First-principles data

At the r2SCAN+rVV10 level, the band of the rock of CH3 bonded to Si (mixed with the Si-C stretch of CH3 bonded to Si; antisymmetric Si-C stretch of CH3 bonded to Si; the 4th highest in wavenumber of 4 such; 2 modes per cell) at the reacting site after the step SiMe3Cl → SiMe3* + Cl* on pristine (0001) facet of alpha-Al$_2$O$_3$ (cell area 1.4 nm²) (remark: other bonds also changed, which the equation doesn't show; the product may have lower forms) shows a proportion of the band due to the named motion of 51 %.
At the r2SCAN+rVV10 level, the band of the skeletal bend at CH bonded to two C and two Ru (mixed with the skeletal bend at CH bonded to two C and Ru; Ru-C stretch of CH bonded to two C and Ru; one mode per cell) at the reacting site before the step C5H5* → C5H4* + H* (earlier: Cp is adsorbed alone) on bare Ru(0001) (1.0 nm² cell) shows a proportion of the band due to the named motion of 46 %.
According to r2SCAN+rVV10, the band of the bend of OH bonded to Si (mixed with the Si-O stretch of OH bonded to Si; the 3rd highest in wavenumber of 3 such; one mode per cell) at the reacting site after the step O-H* + SiMe3(NC4H8) → O-SiMe2(NC4H8)* + CH4 on amorphous SiO2 with 4.1 OH per nm² (1.5 nm² cell) (remark: one small patch, and a learned potential made the glass; the product may have lower forms) has a proportion of the band due to the named motion of 61 %.
At the r2SCAN+rVV10 level, the band of the Hf-O stretch of OH bonded to three Hf (mixed with the symmetric Hf-O stretch of OH bonded to two Hf; the higher in wavenumber of 2 such; one mode per cell) at the reacting site before the step O-H* + O-HfCl3* → (O)2HfCl2* + HCl (earlier: HfCl4 binds at O-H and loses Cl as HCl; one surface proton had also moved) on hydroxylated monoclinic HfO$_2$(001) (bridging OH density 7.6 nm⁻²) (cell area 1.1 nm²) (remark: less sure, as it couples to atoms that were held) shows a proportion of the band due to the named motion of 29 %.
At the r2SCAN+rVV10 level, the band of the torsion of CH3 bonded to three Mo (mixed with the rock of CH3 bonded to three Mo; one mode per cell) at the reacting site after the step AlMe3 → AlMe2* + Me* on bare Mo(110) (1.1 nm² cell) (remark: the product may have lower forms) shows a proportion of the band due to the named motion of 74 %.
According to r2SCAN+rVV10, the band of the rock of CH3 bonded to C (mixed with the C-C stretch of CH3 bonded to C; the 3rd highest in wavenumber of 4 such; 4 modes per cell) at the reacting site after the step N-H* + Mo(NtBu)2(NMe2)2 → N-Mo(NtBu)2(NMe2)* + HNMe2 on β-Si$_3$N$_4$(0001) surface terminated with 6.0 NH$_2$ and 6.0 NH per nm² (cell area 1.5 nm²) (remark: the product may have lower forms) has a proportion of the band due to the named motion of 70 %.
According to r2SCAN+rVV10, the band of the Mo-Cl stretch of Cl bonded to Mo (mixed with the In-O stretch of OH bonded to Ga and In; one mode per cell) at the reacting site before the step O-MoO2Cl* + H2O → O-MoO2(OH)* + HCl (earlier: MoO2Cl2 binds at O-H and loses Cl as HCl) on OH-terminated amorphous InGaZnO$_4$ (6.9 OH nm⁻²) (cell area 1.2 nm²) (remark: one small patch, and a learned potential made the glass; less sure, as it couples to atoms that were held) has a proportion of the band due to the named motion of 38 %.
According to r2SCAN+rVV10, the band of the skeletal bend at N bonded to two C and Hf (mixed with the skeletal bend at Hf bonded to five N; 3 modes per cell) at the reacting site after the step N-H* + Hf(NEtMe)4 → N-Hf(NEtMe)3* + HNEtMe on Si(100)-(2×1), with one NH2 and one H on each dimer, and every NH2 on the same side of the row (1.2 nm² cell) (remark: the product may have lower forms) has a proportion of the band due to the named motion of 44 %.
At the r2SCAN+rVV10 level, the band of the skeletal bend at CH bonded to two C and Ir (mixed with the skeletal bend at Ir bonded to two C and 9 Ir; bend of CH bonded to two C and Ir; the highest in wavenumber of 3 such; 2 modes per cell) at the reacting site before the step C5H5* + H* → CpH (earlier: CpH dissociates at a bond to H) on bare Ir(111) surface (cell area 1.0 nm²) shows a proportion of the band due to the named motion of 59 %.